{"compound": "bare C54 TiSi2(001) surface", "system": "HfCl4 adsorbed on a full inhibitor layer of butanal (bound by butanal → C4H7O* + H*; 3.8 per nm²), less one molecule per cell,, 1.57 nm² cell", "method": "rev-vdW-DF2//r2SCAN+rVV10", "remark": "not checked against measurements; the inhibitors move aside, over an unknown barrier; the slab has a lower form", "adsorption energy of the intact molecule, negative when bound [eV]": -1.57}
{"compound": "amorphous oxide of Ga and Zn in the atomic ratio 1:5", "system": "78 O atoms, defect-free, quenched sample 2", "method": "HSE06 on r2SCAN geometries", "remark": "such values missed their lab check; a learned potential made the glass", "¹⁷O C_Q magnitude averaged over all sites [MHz]": 3.20, "mean abs(C_Q) of ¹⁷O (23 sites, O–metal CN = 3) [MHz]": 4.70, "mean abs(C_Q) of ¹⁷O (54 sites, O–metal CN = 4) [MHz]": 2.59}